Computed values

Q: What does r2SCAN+rVV10 give for ordered Rb₀.₅K₀.₅Te [Pmc2₁]?
A: The V/N is 36.8 Å3/atom.

Task: estimate the DFT-HSE06 result for PbLaCuS₃ [Pnma].
Answer: computed min. direct gap 2.31 eV

Q: What does r2SCAN+rVV10 give for the (0001) facet of CdC₂S₂O₆F₆ [R3̄]?
A: The semilocal electron affinity χ = E_vac − EC is 2.12 eV and the VBM depth below vacuum (semi-local functional) is 8.00 eV.

Task: estimate the DFT-r2SCAN result for cation-ordered wurtzite Zn₃WN₄.
Answer: V/N 12.2 Å3/atom

Task: estimate the DFT-r2SCAN result for Co₂Rh₃ [R3̄m].
Answer: net magnetization 0.00 μ_B/atom

Q: What does DFT-HSE06 give for MgVO₃ [R3̄]?
A: The maximum local magnetic moment is 0.74 Bohr magnetons, the saturation magnetization is 0.00 T and the energy of the lowest non-ferromagnetic order relative to the ferromagnetic state is -10 meV per magnetic atom.

Q: What does DFT-HSE06 give for SrSe2O5 [P-1]?
A: The computed min. direct gap is 4.78 eV and the computed energy gap including spin-orbit interaction is 4.74 eV.

Q: What does B3LYP give for ScAl₂₆P₂₇ [F4̄3m]?
A: The crystallographic density Dx is 2.30 g/cm³ and the ΔE vs. competing phases is 25 meV per atom.